First-principles data

| crystal | case | theory | remark | result |
|---|---|---|---|---|
| Mo2N (fcc metal with ordered N in half of its octahedral holes)(001) / fcc Cu(111) junction | bottom layer named first, 3:10 surface-cell coincidence, residual strain ≤ 1.5%, close-packed rows at 14° to those of the preceding crystal | r²SCAN | an idealized interface | net charge per unit area of the bottom Mo2N from Bader analysis 1.0 e/nm²; Q_Bader/A of the upper Cu -1.0 e/nm² |
| Mo2N (fcc metal with ordered N in half of its octahedral holes)(001) / bcc Mo(110) junction | bottom layer named first, 3:8 surface-cell coincidence, residual strain ≤ 2.4%, close-packed rows at 8° to those of the preceding crystal | r²SCAN | an idealized interface | net charge per unit area of the bottom Mo2N from Bader analysis -1.4 e/nm²; Q_Bader/A of the upper Mo 1.4 e/nm² |